First-principles data

reaction Ru(Me-amd)2(CO)2* → Ru(CH3NC(CH3)NCH2)(Me-amd)(CO)2* + H* on Ru(0001) precovered with 5.0 O per nm², 1.59 nm² cell, Me-amd: N,N'-dimethylacetamidinate
functional: RPBE//rev-vdW-DF2
remark: the reactant is unbound in this method, so this means little
activation barrier relative to the adsorbed reactant: 0.59 eV

H$_{2}$* → 2 H* on Rh(211) with 2.2 nm⁻² of preadsorbed hexafluoroacetylacetonate, 1.78 nm² cell, hfac: hexafluoroacetylacetonate
functional: r2SCAN+rVV10//rev-vdW-DF2
remark: the same calculation in rev-vdW-DF2 missed its lab check on clean surfaces' barriers; it may split as it lands; the search may have missed a lower arrangement of the layer; the slab's lower magnetic state isn't used
activation barrier relative to the adsorbed reactant: 0.01 eV

IrCl(CO)$_{3}$* → IrCl(CO)$_{2}$* + CO* on C$_{2}$H$_{5}$-precovered Ir(111) (3.9 C$_{2}$H$_{5}$/nm²), slab area 1.03 × 10⁻¹⁴ cm² per cell
functional: r2SCAN+rVV10//rev-vdW-DF2
remark: the same calculation in rev-vdW-DF2 missed its lab check on clean surfaces' barriers; the layer rearranges into a higher form than its reference, and a lower one may exist; an adsorbed state may be short-lived; it may split as it lands
activation barrier relative to the adsorbed reactant: 0.24 eV

reaction Ni(acac)2* → Ni(CH3C(O)CC(CH3)O)(acac)* + H* on Al/Ni-terminated NiAl(110) precovered with 3.0 C2H5 per nm², 1.64 nm² cell, acac: acetylacetonate
functional: RPBE//rev-vdW-DF2
remark: the reactant is unbound in this method, so this means little
activation barrier relative to the adsorbed reactant: 2.61 eV

reaction Mo(PhEt)2* → Mo(PhEt)* + PhEt* on Mo(321), PhEt: ethylbenzene
functional: r2SCAN+rVV10//rev-vdW-DF2
remark: the same calculation in rev-vdW-DF2 missed its lab check; an adsorbate's ring lies on the surface, and has nearly left its metal; the barrier may be too low, as DFT didn't follow the whole path
activation barrier relative to the adsorbed reactant: 0.38 eV

elementary step CH$_{3}$NH* → CH$_{3}$N* + H* on the Al/Cu-terminated η2-CuAl(001) surface, with cell axes ordered b < c < a
functional: RPBE//rev-vdW-DF2
activation barrier relative to the adsorbed reactant: 1.53 eV

the reaction H2* → 2 H* on Si-terminated CoSi2(111) precovered with 9.9 Cl per nm², 1.12 nm² cell
functional: r2SCAN+rVV10//rev-vdW-DF2
remark: the same calculation in rev-vdW-DF2 missed its lab check on clean surfaces' barriers; the surface itself rearranges; the layer rearranges into a lower form than its reference; the layer has a lower arrangement that the search missed; the barrier may be too high, as the path starts above the reactants' lowest state; counts from the reactant's rearranged layer; the top may be too high, as its layer is in a higher form than the reactant's; may include a further rebuilding of the surface; DFT didn't follow the whole path
activation barrier relative to the adsorbed reactant: 1.63 eV

reaction HfCp2NCl* → HfCp2N* + Cl* on Hf/N-terminated HfN(100)
functional: rev-vdW-DF2
remark: this method missed its lab check
activation barrier relative to the adsorbed reactant: 0.92 eV